Computed values

C5H11F3N2 (space group P-1, triclinic) was studied in HSE06 hybrid DFT, where its calculated band gap equals 5.89 eV.
Within HSE06 hybrid DFT, Li2HgSiO4 (space group I-42m, tetragonal) is found to have a calculated band gap of 2.73 eV.
Within HSE06 hybrid DFT, CsZnCrTe3 (space group P21/m, monoclinic) is found to have a calculated band gap of 0.83 eV.
Within r2SCAN meta-GGA, VFe4Ga3 (space group Fmmm, orthorhombic) is found to have a calculated band gap of 0.00 eV.
AgPuBr6 (space group C2/m, monoclinic) was studied in r2SCAN+rVV10, where its calculated band gap equals 0.35 eV.
Within HSE06 hybrid DFT, AlPaGeO6 (space group P-31c) is found to have a calculated band gap of 4.58 eV.
Within HSE06 hybrid DFT, TlPdScCl6 (space group P312, trigonal) is found to have a calculated band gap of 2.39 eV.
RbSO4F (space group P-1) was studied in HSE06 hybrid DFT, where its calculated band gap equals 5.22 eV.